Within r²SCAN on r²SCAN+rVV10 geometries, the reaction Si-O + HF → Si-F + H-O of one molecule with one Si-O bond in methyl-terminated OSG (SiCOH) with Me/Si ≈ 0.67 (Si27C18O45H54 cell) (minimum from a search over such bonds) (remark: barely checked against measurements; the glass is a bond-switching model; probably about 0.2 eV too low, to judge by coupled cluster on molecules) is found to have an energy of the transition state with respect to the separated reactants (free molecule and glass) of 0.69 eV.
Within RPBE//rev-vdW-DF2, the reaction H2* → 2 H* on Ru(0001) precovered with 1.3 cymene per nm² (1.59 nm² cell, cymene: p-cymene) (remark: an adsorbed state may be short-lived; the top lies below the separated reactants or products) is found to have an activation energy from the adsorbed reactant of -0.05 eV.
Within PBE0-D3(BJ), gaseous BH3(AsH3) is found to have a permanent electric dipole moment of 3.76 D, an energy of the highest occupied molecular orbital of -8.67 eV, a theoretical HOMO-LUMO energy gap of 7.98 eV, a ZPE of 141.3 kJ/mol, a S° at T = 298 K of 275 J/(mol K) and a harmonic wavenumber of the most intense infrared absorption of 2562 cm-1.
Within PW6B95-D3(BJ)//ωB97X-D3(BJ), the homogeneous gas-phase protolytic reaction between SiH3N(CH3)2 and HCOOH producing SiH3OCHO and HN(CH3)2 is found to have an enthalpy of reaction at 298 K of -33.2 kJ/mol.